rev-vdW-DF2 gives the neutral Ca_i defect in Ca6Mg2N [Fm-3m, no. 225] (36-atom cell) a density of states N(E) averaged over approximately EF ± 0.4 eV of 0.815 states/eV per atom.